Computed values

Calculations on Pb2CdO2Br2 (space group Cmc21) with r2SCAN+rVV10 yield a net spin moment of 0.00 μB/atom.
With DFT-r2SCAN, we obtain for triclinic Ba5O(O2)3(OH)2 (space group P1) a rigidity modulus of 32 GPa and a Young's modulus of 83 GPa.